Within vdW-DF-cx, rhombohedral GeSb2Se4 (#160) is found to have a ρ of 5.94 g/cm³ and a formation energy ΔE_cp relative to the most competing phases of 19 meV atom⁻¹. orthorhombic calcium ethanedioate (CaC2O4) (#53) was studied in r²SCAN, where its ρ equals 1.95 g/cm³, its formation energy ΔE_cp relative to the most competing phases equals 70 meV atom⁻¹ and its E_coh per atom equals 6.06 eV per atom. Within r²SCAN, Zr6N (R-3) is found to have a ρ of 6.46 g/cm³, a formation energy ΔE_cp relative to the most competing phases of 4 meV atom⁻¹, an E_coh per atom of 6.15 eV per atom and a Fermi-level density of states of 0.74 per eV per atom. Gd2HfO5 (Cmcm) was studied in r²SCAN, where its ρ equals 7.42 g/cm³, its formation energy ΔE_cp relative to the most competing phases equals 55 meV atom⁻¹ and its E_coh per atom equals 7.30 eV per atom. tetragonal palladous oxide was studied in r²SCAN, where its ρ equals 8.12 g/cm³, its formation energy ΔE_cp relative to the most competing phases equals -128 meV atom⁻¹, its E_coh per atom equals 4.04 eV per atom and its Fermi-level density of states equals 0.19 per eV per atom. When it is measured, the density is 8.3 g/cm³ (tetragonal, 298 K) and the cohesive energy is 741 kJ/mol (heats of formation). rhombohedral intermetallic Na2Zn16Al (#160) was studied in r²SCAN, where its ρ equals 6.20 g/cm³, its formation energy ΔE_cp relative to the most competing phases equals 43 meV atom⁻¹, its E_coh per atom equals 1.59 eV per atom and its Fermi-level density of states equals 0.29 per eV per atom. orthorhombic niobium platinum silicide (NbPtSi) (#62) was studied in r²SCAN, where its ρ equals 11.52 g/cm³, its formation energy ΔE_cp relative to the most competing phases equals -109 meV atom⁻¹, its E_coh per atom equals 6.44 eV per atom and its Fermi-level density of states equals 0.50 per eV per atom. rhombohedral scandium indium sulfide (Sc3InS6) (#146) was studied in r²SCAN+rVV10, where its ρ equals 3.45 g/cm³, its formation energy ΔE_cp relative to the most competing phases equals 40 meV atom⁻¹ and its E_coh per atom equals 5.17 eV per atom. orthorhombic LaBiO2I2 (#51) was studied in r²SCAN+D4, where its ρ equals 6.77 g/cm³ and its formation energy ΔE_cp relative to the most competing phases equals 1 meV atom⁻¹. Within r²SCAN+U, orthorhombic manganese vanadium oxide (MnV2O5) (#63) is found to have a ρ of 4.30 g/cm³ and a formation energy ΔE_cp relative to the most competing phases of 24 meV atom⁻¹. tetragonal Na2Ti2As2O (#139) was studied in r²SCAN, where its ρ equals 4.06 g/cm³, its formation energy ΔE_cp relative to the most competing phases equals -37 meV atom⁻¹ and its E_coh per atom equals 4.31 eV per atom. rhombohedral copper molybdenum oxide (Cu6MoO8) (#148) was studied in r²SCAN+U, where its ρ equals 6.22 g/cm³ and its formation energy ΔE_cp relative to the most competing phases equals 90 meV atom⁻¹. SrV4O10 (P-1) was studied in r²SCAN, where its ρ equals 3.91 g/cm³, its formation energy ΔE_cp relative to the most competing phases equals -5 meV atom⁻¹ and its E_coh per atom equals 6.02 eV per atom. Within r²SCAN, orthorhombic Ti3GeC (#63) is found to have a ρ of 5.47 g/cm³, a formation energy ΔE_cp relative to the most competing phases of -13 meV atom⁻¹, an E_coh per atom of 5.97 eV per atom and a Fermi-level density of states of 0.61 per eV per atom. MgGa2SiN4 (I-42m) was studied in r²SCAN, where its ρ equals 4.69 g/cm³, its formation energy ΔE_cp relative to the most competing phases equals 29 meV atom⁻¹ and its E_coh per atom equals 4.87 eV per atom. Within r²SCAN, trigonal intermetallic Mg7Ag2 (#164) is found to have a ρ of 3.53 g/cm³, a formation energy ΔE_cp relative to the most competing phases of 41 meV atom⁻¹, an E_coh per atom of 2.05 eV per atom and a Fermi-level density of states of 0.29 per eV per atom.